DFT results

Q: What does r2SCAN meta-GGA give for threefold-coordinated C with one dangling bond and three C neighbours, near the SiO$_{2}$/diamond(111) interface (0.9 Å into the diamond from interface 1) (remark: one site in one model; the same calculation in HSE06 failed its lab check on Si and SiC)?
A: The spacing of the (q/q−1) and (q+1/q) charge transition levels, U_eff = ε(q/q−1) − ε(q+1/q), at q = 0 is 3.07 eV.

Q: What does HSE06 hybrid DFT give for an O vacancy near the interface of Al2O3 on Ga-terminated GaAs(001) (0.1 Å into the amorphous Al2O3 from interface 2, the lower cation-terminated (001) face of GaAs against Al2O3, at a site bonded to 1 Al + 2 Ga) (remark: one site in one model; this method missed its lab check)?
A: The spacing of the (q/q−1) and (q+1/q) charge transition levels, U_eff = ε(q/q−1) − ε(q+1/q), at q = 0 is 1.79 eV and the spacing of the (q/q−1) and (q+1/q) charge transition levels, U_eff = ε(q/q−1) − ε(q+1/q), at q = -1 is 0.07 eV.

Q: What does r2SCAN meta-GGA give for interstitial O in amorphous InGaZnO$_{4}$ (cooling rate of 270 × 10¹² K/s) (at a site where it rests at charge 0 as a peroxide ion, with O bonded to Ga at 2.05 Å, and O bonded to Zn at 1.98 Å, In at 2.28 Å, In at 2.29 Å) (remark: a learned potential made the glass; not checked against measurements, and a related check on crystals missed; a single hole may be bound too weakly; one site in one model; includes a lasting rearrangement of the glass; a lower form of another sort isn't counted)?
A: The effective Hubbard correlation energy U of the defect is -0.34 eV.

Task: estimate the r2SCAN meta-GGA result for interstitial H near the interface of SiO2 on 4H-SiC(11-20) (4.3 Å into the amorphous SiO2 from interface 1, bonded to 1 O at charge +1, bonded to 1 Si at charge -1) (remark: one site in one model; its rebonding leaves an atom further out short of a bond; the H stays a proton, with its electrons on the stack's own atoms; not converged with the cell's size; the same calculation in HSE06 missed its lab check).
Answer: spacing of the (q/q−1) and (q+1/q) charge transition levels, U_eff = ε(q/q−1) − ε(q+1/q), at q = 0 -0.58 eV

Task: estimate the HSE06 hybrid DFT result for the oxygen vacancy (V_O) close to the interface of ZnO(11$\bar{2}$0) with amorphous Al$_{2}$O$_{3}$ (4.2 Å from interface 1 in a-Al$_{2}$O$_{3}$, coordinated by 3 Al) (remark: one site in one model; a lower structure may be missing; this method missed its lab check).
Answer: spacing of the (q/q−1) and (q+1/q) charge transition levels, U_eff = ε(q/q−1) − ε(q+1/q), at q = +1 -1.66 eV

Q: What does TASK give for In substituting for Hf near the a-HfO$_{2}$/a-InGaZnO$_{4}$ interface (1.5 Å from interface 1 in a-HfO$_{2}$, coordinated by 6 O) (remark: one site in one model; includes a wider rearrangement of the stack; involves a charge at which the stack's own anions bond to each other; not converged with the cell's size; the same calculation in HSE06 missed its lab check)?
A: The spacing of the (q/q−1) and (q+1/q) charge transition levels, U_eff = ε(q/q−1) − ε(q+1/q), at q = 0 is -1.33 eV.

Task: estimate the HISS result for the arsenic vacancy near the interface between Al$_{2}$O$_{3}$ and In-terminated InAs(001) (8.2 Å into the InAs from interface 2, the lower cation-terminated (001) face of InAs against Al2O3, at a site bonded to 4 In) (remark: one site in one model; includes a wider rearrangement of the stack; a charge may be bound only by the small cell; the same calculation in HSE06 missed its lab check).
Answer: spacing of the (q/q−1) and (q+1/q) charge transition levels, U_eff = ε(q/q−1) − ε(q+1/q), at q = -2 0.04 eV

Q: What does HSE06 hybrid DFT give for interstitial Ga near the interface of amorphous Al2O3 on amorphous InGaZn4O7 (0.2 Å into the amorphous Al2O3 from interface 1, bonded to 4 O at charge +3, bonded to 3 O + 2 Zn at charge +1) (remark: one site in one model; includes a wider rearrangement of the stack; the defect moves or rebonds away from this site; not converged with the cell's size; its depth differs with its charge; this method missed its lab check)?
A: The spacing of the (q/q−1) and (q+1/q) charge transition levels, U_eff = ε(q/q−1) − ε(q+1/q), at q = +2 is -0.99 eV.

Task: estimate the TASK result for a Ga vacancy near the interface of SiO2 on the polar faces of Al0.25Ga0.75N (5.8 Å into the Al0.25Ga0.75N from interface 1, the metal face, (0001), of Al0.25Ga0.75N against SiO2, at a site bonded to 4 N) (remark: one site in one model; not converged with the cell's size; an unsure charge correction; a broken-symmetry spin state; the same calculation in HSE06 missed its lab check).
Answer: spacing of the (q/q−1) and (q+1/q) charge transition levels, U_eff = ε(q/q−1) − ε(q+1/q), at q = -1 0.72 eV

Q: What does TASK give for a Ga vacancy near the interface of pseudomorphic Al0.5Ga0.5N on GaN(0001) (1.0 Å into the Al0.5Ga0.5N from interface 2, the N face, (000-1), of GaN against Al0.5Ga0.5N, at a site bonded to 4 N) (remark: one site in one model; the defect moves or rebonds away from this site; the same calculation in HSE06 missed its lab check)?
A: The spacing of the (q/q−1) and (q+1/q) charge transition levels, U_eff = ε(q/q−1) − ε(q+1/q), at q = +3 is 1.03 eV.

Q: What does TASK give for interstitial H near the interfaces of the Si(001)/SiO$_{2}$/ZrO$_{2}$ stack (0.7 Å into the amorphous SiO2 from interface 1, the upper (001) face of Si against SiO2, bonded to 2 Si at charge +1, bonded to 1 Zr at charge -1) (remark: one site in one model; its rebonding leaves an atom further out short of a bond; its depth differs with its charge; the same calculation in HSE06 missed its lab check)?
A: The spacing of the (q/q−1) and (q+1/q) charge transition levels, U_eff = ε(q/q−1) − ε(q+1/q), at q = 0 is -2.16 eV.

Q: What does HISS give for an N vacancy near the interface of SiO2 on GaN(1-100) (0.5 Å into the GaN from interface 1, at a site bonded to 3 Ga + 1 Si) (remark: one site in one model; includes a wider rearrangement of the stack; the carrier is trapped on other atoms nearby; the same calculation in HSE06 missed its lab check)?
A: The spacing of the (q/q−1) and (q+1/q) charge transition levels, U_eff = ε(q/q−1) − ε(q+1/q), at q = +1 is 1.65 eV, the spacing of the (q/q−1) and (q+1/q) charge transition levels, U_eff = ε(q/q−1) − ε(q+1/q), at q = 0 is 0.29 eV and the spacing of the (q/q−1) and (q+1/q) charge transition levels, U_eff = ε(q/q−1) − ε(q+1/q), at q = -1 is 1.03 eV.

Task: estimate the HSE06 hybrid DFT result for an O-vacancy defect near the HfO$_{2}$(100) (orthorhombic)/SiO$_{2}$ (amorphous) interface (site 3.0 Å deep in the orthorhombic HfO$_{2}$ layer from interface 1, bound to 4 Hf atoms) (remark: one site in one model; this method missed its lab check).
Answer: spacing of the (q/q−1) and (q+1/q) charge transition levels, U_eff = ε(q/q−1) − ε(q+1/q), at q = +1 0.10 eV, spacing of the (q/q−1) and (q+1/q) charge transition levels, U_eff = ε(q/q−1) − ε(q+1/q), at q = 0 1.30 eV and spacing of the (q/q−1) and (q+1/q) charge transition levels, U_eff = ε(q/q−1) − ε(q+1/q), at q = -1 -0.17 eV

Task: estimate the HISS result for interstitial Ge near the interface of HfO2/SiO2 on Si0.75Ge0.25(001) strained to Si (7.0 Å into the Si0.75Ge0.25 from interface 4, the lower (001) face of Si0.75Ge0.25 against SiO2, bonded to 2 Ge + 4 Si at charge +2, bonded to 3 Si at charge -2) (remark: one site in one model; the same calculation in HSE06 missed its lab check).
Answer: spacing of the (q/q−1) and (q+1/q) charge transition levels, U_eff = ε(q/q−1) − ε(q+1/q), at q = +1 -0.43 eV and spacing of the (q/q−1) and (q+1/q) charge transition levels, U_eff = ε(q/q−1) − ε(q+1/q), at q = 0 0.95 eV

Task: estimate the r2SCAN meta-GGA result for interstitial N near the interface of amorphous Al2O3 on amorphous InGa3Zn2O8 (0.7 Å into the amorphous InGa3Zn2O8 from interface 2, bonded to 1 In + 2 O at charge +3, bonded to 1 Ga + 1 O + 2 Zn at charge -1) (remark: one site in one model; includes a wider rearrangement of the stack; the same calculation in HSE06 missed its lab check).
Answer: spacing of the (q/q−1) and (q+1/q) charge transition levels, U_eff = ε(q/q−1) − ε(q+1/q), at q = +1 0.14 eV and spacing of the (q/q−1) and (q+1/q) charge transition levels, U_eff = ε(q/q−1) − ε(q+1/q), at q = 0 0.81 eV

Q: What does HSE06 hybrid DFT give for H_i near the interface between amorphous SiO$_{2}$ and β-Ga$_{2}$O$_{3}$(010) (on the a-SiO$_{2}$ side, 3.4 Å from interface 1, bonds: 1 O at charge +1, 1 Si at charge -1) (remark: one site in one model; its depth differs with its charge; this method missed its lab check)?
A: The spacing of the (q/q−1) and (q+1/q) charge transition levels, U_eff = ε(q/q−1) − ε(q+1/q), at q = 0 is -3.20 eV.

Task: estimate the HISS result for interstitial O near the a-HfO$_{2}$/a-In$_{2}$O$_{3}$ interface (in amorphous HfO$_{2}$, 0.3 Å away from interface 2, relaxed coordination 1 × Hf + 2 × O in charge state +2 and 3 × Hf in charge state -2) (remark: one site in one model; the same calculation in HSE06 missed its lab check).
Answer: spacing of the (q/q−1) and (q+1/q) charge transition levels, U_eff = ε(q/q−1) − ε(q+1/q), at q = +1 -0.80 eV

Task: estimate the DD-PBE0 result for an interstitial O2 molecule in amorphous In-Ga-Zn oxide (In:Ga:Zn = 2:1:2) (at a site beside a void where it rests at charge 0 as a triplet O2 molecule, with O bonded to no metal, and O bonded to no metal) (remark: a learned potential made the glass; not checked against measurements, and a related check on crystals missed; one site in one model; includes a lasting rearrangement of the glass).
Answer: effective Hubbard correlation energy U of the defect -0.65 eV

Task: estimate the HSE06 hybrid DFT result for oxygen vacancy near the SiO$_{2}$/Si(110) interface (4.3 Å from interface 1 in a-SiO$_{2}$, coordinated by 2 Si) (remark: one site in one model; this method missed its lab check).
Answer: spacing of the (q/q−1) and (q+1/q) charge transition levels, U_eff = ε(q/q−1) − ε(q+1/q), at q = +1 -2.09 eV

Task: estimate the HISS result for interstitial H near the interface of amorphous Al2O3 on amorphous Si3N4 (1.1 Å into the amorphous Si3N4 from interface 2, bonded to 1 O at charge +1, bonded to 1 Al + 1 Si at charge -1) (remark: one site in one model; its depth differs with its charge; the same calculation in HSE06 missed its lab check).
Answer: spacing of the (q/q−1) and (q+1/q) charge transition levels, U_eff = ε(q/q−1) − ε(q+1/q), at q = 0 -1.64 eV

Task: estimate the TASK result for Zn substituting for Hf near the a-HfO$_{2}$/a-InGaZn$_{4}$O$_{7}$ interface (2.5 Å from interface 1 in a-HfO$_{2}$, coordinated by 7 O) (remark: one site in one model; the same calculation in HSE06 missed its lab check).
Answer: spacing of the (q/q−1) and (q+1/q) charge transition levels, U_eff = ε(q/q−1) − ε(q+1/q), at q = 0 0.84 eV and spacing of the (q/q−1) and (q+1/q) charge transition levels, U_eff = ε(q/q−1) − ε(q+1/q), at q = -1 -0.56 eV

Q: What does TASK give for H interstitial near the Ge(001) interface with Al$_{2}$O$_{3}$ (3.9 Å into the Ge from interface 1, the upper (001) face of Ge against Al$_{2}$O$_{3}$, bonded to 2 Ge at charge +1, bonded to 1 Ge at charge -1) (remark: one site in one model; the same calculation in HSE06 missed its lab check)?
A: The spacing of the (q/q−1) and (q+1/q) charge transition levels, U_eff = ε(q/q−1) − ε(q+1/q), at q = 0 is 0.03 eV.

Q: What does HISS give for an O atom in an interstitial position near the boundary between orthorhombic Hf$_{0.5}$Zr$_{0.5}$O$_{2}$(100) and amorphous SiO$_{2}$ (amorphous SiO$_{2}$ layer, 1.0 Å away from interface 2, bonded to 1 oxygen when the charge is +2, and to 1 hafnium and 1 silicon when it is -2) (remark: one site in one model; includes a wider rearrangement of the stack; the defect moves or rebonds away from this site; its depth differs with its charge; the same calculation in HSE06 missed its lab check)?
A: The spacing of the (q/q−1) and (q+1/q) charge transition levels, U_eff = ε(q/q−1) − ε(q+1/q), at q = +1 is 0.40 eV, the spacing of the (q/q−1) and (q+1/q) charge transition levels, U_eff = ε(q/q−1) − ε(q+1/q), at q = 0 is -0.31 eV and the spacing of the (q/q−1) and (q+1/q) charge transition levels, U_eff = ε(q/q−1) − ε(q+1/q), at q = -1 is -1.09 eV.

Task: estimate the r2SCAN meta-GGA result for a missing indium atom near the interface of In$_{0.5}$Ga$_{0.5}$As coherently grown on InP(001) (3.7 Å inside the InP layer from interface no. 1, 4-fold P coordination) (remark: one site in one model; the defect moves or rebonds away from this site; not converged with the cell's size; the same calculation in HSE06 missed its lab check).
Answer: spacing of the (q/q−1) and (q+1/q) charge transition levels, U_eff = ε(q/q−1) − ε(q+1/q), at q = 0 0.04 eV, spacing of the (q/q−1) and (q+1/q) charge transition levels, U_eff = ε(q/q−1) − ε(q+1/q), at q = -1 -0.32 eV and spacing of the (q/q−1) and (q+1/q) charge transition levels, U_eff = ε(q/q−1) − ε(q+1/q), at q = -2 0.13 eV